DFT results

With LDA on r2SCAN+rVV10 geometries, we obtain for a freestanding (001)-oriented monoclinic HfO2 (P21/c) thin film with a thickness of 6 cation layers (at -1.5% biaxial strain, bare) (remark: not checked against measurements) a surface energy per unit area (mean of both faces, relative to the equally strained crystal) of 1.94 J/m^2, a ΔE vs. unstrained bulk m-phase (P21/c) of 519.6 meV per cation, an energy of the equally strained parent crystal relative to the unstrained bulk monoclinic (P21/c) phase of 2.8 meV per cation and a size of the vacuum-level shift from one face to the other of 0.00 eV. Calculations on a free-standing (011) film of 4 cation layers cut from monoclinic (P21/c) ZrO2 (bare) with HSE06 on r2SCAN+rVV10 geometries (remark: not checked against measurements) yield a surface energy per unit area (mean of both faces) of 1.42 J/m^2, a ΔE_tot w.r.t. the bulk P21/c phase of 840.3 meV per cation and a size of the vacuum-level shift from one face to the other of 0.00 eV. Calculations on a substrate-free Hf0.5Zr0.5O2 film with a thickness of 12 cation layers, cut parallel to the (001) plane of the polar Pca21 crystal (polar axis c, Hf and Zr in alternate planes, with 2 H2O taken up on each face and 1 × (H⁺ taken off on the positive face and H⁺ added on the negative face) per 26 Å² cell) with one-shot HSE06 on r2SCAN+rVV10 orbitals and geometries (remark: not checked against measurements) yield a surface energy per unit area (mean of both faces, relative to the crystal and free H2O at 0 K) of -0.09 J/m^2, a formation energy relative to monoclinic P21/c bulk and gas-phase H2O at 0 K of 54.6 meV per cation and an energy of the parent bulk crystal relative to the bulk monoclinic (P21/c) phase of 66.7 meV per cation.